{"compound": "amorphous In2O3", "system": "O atom (bonded to 4 In; 2.91 Å from the defect) at an O vacancy with one H 2.1 Å away (charge -1; as H on metal; the missing O was bonded to 3 In; the metals nearest to the vacant site are In at 1.6 Å, In at 1.8 Å, In at 2.1 Å, In at 3.6 Å and In at 3.8 Å)", "method": "LAK on r2SCAN geometries", "remark": "such values missed their lab check; a learned potential made the glass; it may ionize in a larger cell; metals trap two of the electrons, and in HSE06 such forms are almost never as stable as charge +1", "quadrupole coupling C_Q of ¹⁷O [MHz]": 2.46}
{"compound": "breakdown of Mo(C6H6)2* into Mo(C6H6)* and C6H6* on an Mo(321) surface carrying a preadsorbed O layer of 10.8 atoms per nm²", "system": "1.67 nm² cell", "method": "optB88-vdW//rev-vdW-DF2", "remark": "the same calculation in rev-vdW-DF2 missed its lab check on clean surfaces' barriers; the barrier may be far too high, as the top wasn't joined to the reactant; no saddle, as the path falls straight to the products", "energy of the proposed path's top relative to the gas-phase reactant [eV]": 0.56}
{"compound": "4H-SiC", "space_group": "P63mc", "system": "B on Si's site next to Ga on Si's site, 4H polytype, charge -1, spin 1/2, on the hexagonal site of Si and the hexagonal site of Si, about C1 symmetry, nucleus: Ga with 4 C at 1.98 to 2.15 Å, part of the defect, 2.15 Å from the atom with the most spin", "method": "DD-PBE0 on HSE06 geometries", "quadrupole coupling eQVzz/h of ⁶⁹Ga [MHz]": 44.9, "net spin on the atom (in its Voronoi cell) [electrons]": 0.061}
{"compound": "amorphous oxide of In and Ga in the atomic ratio 2:1", "system": "Ga atom (bonded to 4 O; 3.91 Å from the defect) at an O vacancy holding two H (charge +2; as one H on metal and a hydroxyl; the missing O was bonded to 1 In and 2 Ga; nearest metals Ga at 1.8 Å, Ga at 2.0 Å, In at 2.6 Å, In at 3.3 Å and In at 3.3 Å)", "method": "LAK on r2SCAN geometries", "remark": "such values missed their lab check; a learned potential made the glass; includes a lasting rearrangement of the glass", "quadrupole coupling C_Q of ⁷¹Ga [MHz]": 21.2}
{"compound": "α-quartz GeO2", "space_group": "P3121", "system": "Al on Ge's site next to F on O's site, charge 0", "method": "DFT-r2SCAN", "remark": "such values missed their lab check", "initial-state O 1s binding-energy shift from the perfect crystal (mean over 3 atoms 2.1 Å from the defect's centre) [eV]": -1.03, "initial-state Ge 2p binding-energy shift from the perfect crystal (one atom 2.6 Å from the defect's centre) [eV]": 0.91, "initial-state O 1s binding-energy shift from the perfect crystal (one atom 3.0 Å from the defect's centre) [eV]": 0.51, "initial-state O 1s binding-energy shift from the perfect crystal (one atom 3.1 Å from the defect's centre) [eV]": 0.10, "initial-state Ge 2p binding-energy shift from the perfect crystal (one atom 3.2 Å from the defect's centre) [eV]": -0.34, "initial-state O 1s binding-energy shift from the perfect crystal (one atom 3.4 Å from the defect's centre) [eV]": -0.13}
{"compound": "initially bare α-quartz SiO2(0001), closed by siloxane bridges, after replacing 7.0 O per nm² by S", "system": "reaction O(surface) + H2S(g) → S(surface) + H2O(g), 1.44 nm² cell", "method": "HSE06//r2SCAN+rVV10", "remark": "not checked against measurements", "mean reaction energy (from zero up to this coverage) [eV]": 1.25, "mean reaction energy (from 4.9 per nm² up to this coverage) [eV]": 1.25}
{"compound": "amorphous multicomponent oxide with In, Ga and Zn cations in a mole ratio of 1:4:1", "system": "O atom (bonded to 2 Ga and 1 Zn; 3.43 Å from the defect) at interstitial H (charge -1; as H on metal; nearest metals Zn at 1.7 Å, In at 1.8 Å, Ga at 2.8 Å, Ga at 2.9 Å and Ga at 3.4 Å)", "method": "DFT-r2SCAN", "remark": "not checked against measurements; a learned potential made the glass; usually not the lowest form at this charge; without the cell's charged background, about 0.2 eV higher per unit of positive charge; with the core hole its sign may differ", "initial-state O 1s binding-energy shift (relative to its element's mean in the defect-free film) [eV]": 0.03, "initial-state O 1s binding-energy shift (relative to the same atom without the defect) [eV]": -0.45}
{"compound": "[Ba(C6H6O7)(H2O)8] (solvent: water)", "system": "distorted bicapped square antiprismatic, singlet, ligand bound by 1 alcohol OH and 1 carboxyl O, protonated at carboxyl O and coordinated alcohol O; ligand, in any protonation state: citrate", "method": "B3LYP-D4/C-PCM with no outer waters", "O-H bond length of the most positive H [Å]": 0.977, "zero-point energy [kJ/mol]": 836.4, "coordination number of Ba": 10.0}